Sn3NiBa [I4mm, tetragonal] (on the lattice of SrNiSn3) was studied in HSE06 hybrid DFT, where its DOS near E_F (about ±0.2 eV) equals 0.297 states/eV per atom.
Sn2GeSi5 [P3m1, trigonal] was studied in SCAN, where its DOS near E_F (about ±0.2 eV) equals 0.064 states/eV per atom.
Within r2SCAN meta-GGA, AuCa2B [R3m, rhombohedral] (on the lattice of Ca2IrB) is found to have a DOS near E_F (about ±0.2 eV) of 0.684 states/eV per atom, an orientationally averaged unscreened plasma frequency of 5.335 eV, a basal-plane Drude plasma energy ħω_p of 6.418 eV, a c-axis unscreened plasma energy of 1.728 eV, a ρ_0λ averaged over transport directions of 11.21 10⁻¹⁶ Ω m² and a basal-plane resistivity scaling figure of merit (ρ_0λ) of 7.907 10⁻¹⁶ Ω m².
Within vdW-DF3-opt2, WSi [P213] (on the lattice of CrSi) is found to have a DOS near E_F (about ±0.2 eV) of 0.487 states/eV per atom.
Rh2TiHfBa2As4 [C222, orthorhombic] was studied in HSE06 hybrid DFT, where its DOS near E_F (about ±0.2 eV) equals 0.321 states/eV per atom.
Within r2SCAN meta-GGA, CuRh2Zr [P4/mmm, tetragonal] is found to have a DOS near E_F (about ±0.2 eV) of 0.803 states/eV per atom, a mean Fermi velocity ⟨v_F⟩ of 3.177 10⁵ m/s, an orientationally averaged unscreened plasma frequency of 4.391 eV, a basal-plane Drude plasma energy ħω_p of 4.637 eV, a c-axis unscreened plasma energy of 3.853 eV and a ρ_0λ averaged over transport directions of 11.69 10⁻¹⁶ Ω m².
Within r2SCAN+SOC, SnLu4N2S [P-6m2, hexagonal] (on the lattice of Sc4SnN2S) is found to have a DOS near E_F (about ±0.2 eV) of 0.238 states/eV per atom.
Within HSE12, ZrPd2Mg [Fm-3m] is found to have a DOS near E_F (about ±0.2 eV) of 0.489 states/eV per atom.